First-principles data

| formula | symmetry | system | theory | remark | result |
|---|---|---|---|---|---|
| CdLiPt3Zn3 | P-4m2 | - | PBEsol | - | a 3.778 Å; c 8.146 Å |
| NbS3SeW | P3m1 | antimony-for-tungsten substitution, site fraction 1/4 | GFN1-xTB (tight binding) | doubtful: it relaxed to a cell whose proportions differ from the given one's by over 8% | electronic density of states near the Fermi level (within about 0.4 eV) 0.686 states/eV per atom |
| GeO4Si | P-421m | (100) face, 6.5 Å thin film | HSE06@PBE | - | calculated bandgap 4.78 eV |
| Br2NbSe2 | - | hafnium-for-niobium substitution in a sheet, site fraction 1/6 | PBEsol | - | a 6.605 Å; cell parameter along the b axis 11.73 Å; thickness between the outermost atoms 4.348 Å; average distance from the impurity site to the 9 nearest atoms 2.782 Å; relative change in area per atom 1.403 % |
| Al2GaN3 | Cm | - | PBE | - | a 16.40 Å; cell parameter along the b axis 3.157 Å; c 5.103 Å |
| BaNb2O12Sc2Sr3 | P4mm | - | MACE-MPA-0 (machine-learned potential) | - | volume per atom 14.0 Å3/atom |
| CSi3 | R-3m | sulfur-for-carbon substitution, site fraction 1/8 | LDA | doubtful: the cell, or its vacuum, may be too small for this result | substitutional energy -0.81 eV |
| SeSnTeZn | R3m | (11-20) face, 6.1 Å thin film | PBEsol | - | ionization energy 4.56 eV |
| HgTe2Zn | R3m | - | PBE | - | a 4.534 Å; c 22.27 Å; density 6.548 g/cm^3; ⟨d_NN⟩ 2.730 Å; smallest interatomic separation 2.673 Å |
| WC-type NbN | P-6m2 | (11-20) surface, 4.4 Å film | PBEsol | doubtful: it includes the strain energy of another functional's geometry | surface formation energy 3.22 J/m² |
| CSi5 | P-6m2 | neutral vacant silicon site (site 4 of 5), supercell of 36 atoms, under carbon-rich conditions | PBEsol | - | formation enthalpy 1.45 eV |
| hexagonal La2O3 | P-3m1 | neutral La interstitial, 30-atom cell, La-rich | LDA | doubtful: it includes the strain energy of another functional's geometry | formation enthalpy 4.23 eV |